compound  symmetry  case  functional  result  observed
Mn6InGaC2  P4/mmm, No. 123  +1.5% (001) biaxial strain  TPSS  calculated band gap 0.0 eV  -
Mo2SeTe3  P-6m2, No. 187  biaxially strained by +1% in the (0001) plane, cell otherwise fixed  PBE0@PBE  calculated smallest direct gap 1.569 eV  -
WMoP3As  Cm  -  DFT (LDA)  calculated band gap 0.0 eV  -
Sn3GeSi2N8  Pm  -0.75% biaxial strain in the (100) plane  DFT (r2SCAN)  calculated band gap 1.7 eV  -
scandium nitride (ScN)  P63mc, No. 186  lattice fixed to that of InN  DFT (PBEsol)  elastic constant C33 128.7 GPa; elastic constant C44 58.32 GPa; Poisson's ratio (Hill average) 0.280; longitudinal speed of sound in a polycrystal 7.336 km/s; transverse speed of sound in a polycrystal 4.056 km/s; elastic Debye temperature 539.7 K  unstrained ScN (Fm-3m): Debye temperature 721 K
L12 PdCu3  Pm-3m, No. 221  -3% (001) biaxial strain  PET-MAD-S 1.6 (machine-learned potential)  energy relative to the unstrained cell 13.24 meV/atom; mean in-plane stress, positive in tension -6.519 GPa  -
PbGe2C  R3m, No. 160  -  rev-vdW-DF2  volume 22 Å³/atom  -
CdTiBi2  R-3m, No. 166  -  DFT (PBE)  volume 27 Å³/atom  -